Simulation summary

We ran r2SCAN on a Zn atom (bonded to 4 O; 3.75 Å from the defect) at interstitial H (charge -1; as H on metal; nearest metals In at 1.8 Å, Zn at 1.8 Å, Zn at 2.8 Å, Zn at 2.9 Å and Zn at 3.0 Å) in amorphous ternary oxide containing indium and zinc in a mole ratio of 1 to 5 (remark: not checked against measurements; a learned potential made the glass; usually not the lowest form at this charge; without the cell's charged background, about 0.2 eV higher per unit of positive charge; with the core hole its sign may differ) and found that its Zn 1s binding energy shift in the initial-state approximation, relative to the Zn mean in the pristine film is -0.21 eV and its initial-state ΔBE(Zn 1s) vs. the same atom without the defect is -0.10 eV.
We ran r2SCAN on a Zn atom (bonded to 3 O; to 4 O without the defect; 2.38 Å from the defect) at an O vacancy holding one H (charge +1; as H on metal; the missing O was bonded to 4 Zn; nearest metals Zn at 1.7 Å, Zn at 1.9 Å, Zn at 2.1 Å, Zn at 2.4 Å and Zn at 3.4 Å) in amorphous Ga-Zn oxide (Ga:Zn = 1:2) (remark: not checked against measurements; a learned potential made the glass; without the cell's charged background, about 0.2 eV higher per unit of positive charge; with the core hole its sign may differ) and found that its Zn 1s binding energy shift in the initial-state approximation, relative to the Zn mean in the pristine film is 1.36 eV and its initial-state ΔBE(Zn 1s) vs. the same atom without the defect is 0.81 eV.
We ran r2SCAN on a Zn atom (bonded to 4 O; 3.85 Å from the defect) at an O vacancy (charge 0; the missing O was bonded to 2 In and 1 Ga; nearest metals In at 1.5 Å, In at 2.0 Å, Ga at 2.1 Å, Ga at 3.2 Å and Zn at 3.4 Å) in amorphous In-Ga-Zn oxide (In:Ga:Zn = 2:1:2) (remark: not checked against measurements; a learned potential made the glass; with the core hole its sign may differ) and found that its Zn 1s binding energy shift in the initial-state approximation, relative to the Zn mean in the pristine film is -0.09 eV and its initial-state ΔBE(Zn 1s) vs. the same atom without the defect is 0.02 eV.
We ran r2SCAN on a Zn atom (bonded to 4 O; 3.25 Å from the defect) at interstitial H (charge +1; as a hydroxyl; nearest metals Zn at 2.6 Å, In at 2.6 Å, In at 2.7 Å, In at 2.7 Å and In at 2.8 Å) in amorphous 5:1:3 indium-gallium-zinc oxide (remark: not checked against measurements; a learned potential made the glass; without the cell's charged background, about 0.2 eV higher per unit of positive charge; with the core hole its sign may differ) and found that its Zn 1s binding energy shift in the initial-state approximation, relative to the Zn mean in the pristine film is -0.04 eV and its initial-state ΔBE(Zn 1s) vs. the same atom without the defect is 0.02 eV.
When a Zn atom (bonded to 4 O; 3.86 Å from the defect) at an O vacancy holding two H (charge 0; as two H on metals; the missing O was bonded to 3 In and 1 Zn; nearest metals In at 2.2 Å, Zn at 2.2 Å, In at 2.3 Å, In at 2.5 Å and Ga at 3.2 Å) in amorphous 4:1:1 indium-gallium-zinc oxide is calculated with r2SCAN (remark: not checked against measurements; a learned potential made the glass; with the core hole its sign may differ), the Zn 1s binding energy shift in the initial-state approximation, relative to the Zn mean in the pristine film is 0.06 eV and the initial-state ΔBE(Zn 1s) vs. the same atom without the defect is 0.07 eV.
When a Zn atom (bonded to 4 O; 3.10 Å from the defect) at an O vacancy holding one H (charge -1; as H on metal; the missing O was bonded to 1 In and 3 Zn; nearest metals Zn at 1.7 Å, In at 1.8 Å, Zn at 2.2 Å, Zn at 2.5 Å and Zn at 3.5 Å) in amorphous 1:1:2 indium-gallium-zinc oxide is calculated with r2SCAN (remark: not checked against measurements; a learned potential made the glass; it may ionize in a larger cell; metals trap two of the electrons, and in HSE06 such forms are almost never as stable as charge +1; without the cell's charged background, about 0.2 eV higher per unit of positive charge; with the core hole its sign may differ), the Zn 1s binding energy shift in the initial-state approximation, relative to the Zn mean in the pristine film is -0.33 eV and the initial-state ΔBE(Zn 1s) vs. the same atom without the defect is -0.13 eV.
We ran r2SCAN on a Zn atom (bonded to 4 O; 2.74 Å from the defect) at an O vacancy (charge +2; the missing O was bonded to 2 In and 2 Zn; nearest metals In at 2.4 Å, In at 2.7 Å, Zn at 2.7 Å, Zn at 2.7 Å and Zn at 2.7 Å) in amorphous ternary oxide containing indium and zinc in a mole ratio of 1 to 1 (remark: not checked against measurements; a learned potential made the glass; without the cell's charged background, about 0.2 eV higher per unit of positive charge; with the core hole its sign may differ) and found that its Zn 1s binding energy shift in the initial-state approximation, relative to the Zn mean in the pristine film is 0.14 eV and its initial-state ΔBE(Zn 1s) vs. the same atom without the defect is 0.03 eV.
We ran r2SCAN on a Zn atom (bonded to 5 O; 3.65 Å from the defect) at interstitial H (charge -1; as a hydroxyl; nearest metals Zn at 2.2 Å, Zn at 2.4 Å, In at 2.5 Å, Zn at 2.7 Å and In at 2.7 Å) in amorphous 5:1:6 indium-gallium-zinc oxide (remark: not checked against measurements; a learned potential made the glass; it may ionize in a larger cell; metals trap two of the electrons, and in HSE06 such forms are almost never as stable as charge +1; without the cell's charged background, about 0.2 eV higher per unit of positive charge; with the core hole its sign may differ) and found that its Zn 1s binding energy shift in the initial-state approximation, relative to the Zn mean in the pristine film is -0.16 eV and its initial-state ΔBE(Zn 1s) vs. the same atom without the defect is 0.15 eV.